Calculations on In5Sb3As2 (C2) with GGA-PBEsol yield a compression modulus of 47 GPa. With GGA-PBEsol, we obtain for Sn3Ru13 (Pm-3m) an E_form of 0.41 eV per atom. With PBE+U, we obtain for CrFeLiF6 (C2/c) a net magnetization of 0.11 μB per atom. Calculations on Cu3Ni2Co2 (Imm2) with HSE yield a net magnetization of 0.79 μB per atom. With GFN1-xTB (tight binding), we obtain for GaAl4BP6 (P3m1) an elastic stiffness c44 of 35.84 GPa, a Hill-averaged Poisson ratio of 0.288, a Vickers hardness predicted by an empirical model of 5.907 GPa, a longitudinal wave speed cL in a polycrystal of 7.127 km/s, an isotropic aggregate VS of 3.891 km/s and an elastic Debye temperature θD of 475.6 K. Calculations on IrBaO2 (Cmcm) (+1% isotropic strain within the (010) plane) with PET-OMAD-S (machine-learned potential) yield an energy relative to the unstrained structure of 1.611 meV/atom and an avg. in-plane stress (+ = tension) of 1.432 GPa. Calculations on Pt3Fe4Mn (Pm) (+1% isotropic strain within the (001) plane) with HSE yield a computed E_gap of 0.00 eV. Calculations on TaMn2S4 (C2/m) with GGA-PBEsol yield a V/N of 15.3 Å³ per atom.